crystal, symmetry, method, remark, energy of mixing from FeAl2F9 and FeGa2F9 in the P-3m1 structure [meV/atom]
GaAlFeF9, No. 156, PET-OMat-S (machine-learned potential), doubtful: the cell and its end members may not have kept one structure, 1.674